{"formula": "tetragonal lanthanum copper oxyselenide", "sg": "P4/nmm", "case": "biaxially strained by +1% in the (001) plane", "xc": "PBEsol", "theoretical minimum direct band gap [eV]": 1.426, "measured": "unstrained LaCuOSe (P4/nmm): band gap 2.8 eV (direct)"}
{"formula": "Bi2Se2Te", "case": "free-standing 2D crystal, +2% in-plane biaxial strain", "xc": "MACE-MPA-0+D3(BJ) (machine-learned potential)", "softest optical mode frequency at q = 0 (negative if unstable) [cm^-1]": 40.67}
{"formula": "rhombohedral InScO3", "sg": "R-3", "case": "using the InGaO3 cell parameters", "xc": "PBEsol", "static εr": 12.9}
{"formula": "VCl3", "case": "sheet", "xc": "PBE", "remark": "not the ground state", "work function [eV]": 5.98}
{"formula": "h-TiAl2", "case": "+2.25% strain along [001], no Poisson relaxation", "xc": "PBE", "softest optical mode frequency at q = 0 (negative if unstable) [cm^-1]": 215.0}
{"formula": "monoclinic niobium oxide diiodide", "sg": "C2", "case": "uniaxially strained by -2% along [001]", "xc": "PBE+D3(BJ)", "V/N [Å³/atom]": 26.4}
{"formula": "monoclinic NbW4Ge3Si7", "sg": "Cm", "xc": "PBE", "remark": "doubtful: it includes the strain energy of another functional's geometry", "enthalpy of formation [eV atom⁻¹]": -0.23}
{"formula": "tetragonal Nb2Ti3N5", "sg": "I4/mmm", "case": "+3% strain along [100], no Poisson relaxation", "xc": "PBEsol", "theoretical E_gap [eV]": 0.00}